Calculated properties

r2SCAN+rVV10 gives the band of the torsion of OH bonded to Hf (the lower in wavenumber of 2 such; one mode per cell) at the reacting site after the step O-Hf(C5H5)(NMe2)(OH)* + H2O → O-Hf(C5H5)(OH)2* + HNMe2 (earlier: HfCp(NMe2)3 binds at O-H and loses NMe2 as HNMe2, then H2O replaces the grafted group's NMe2 with OH, releasing HNMe2) on alpha-cristobalite SiO2 (101) surface carrying 4.9 × 10¹⁴ single silanols/cm² (cell area 1.6 nm²) (remark: not checked against measurements; the product may have lower forms; less sure, as it couples to atoms that were held) an infrared intensity (per cell, field normal to the surface) of 50 km/mol.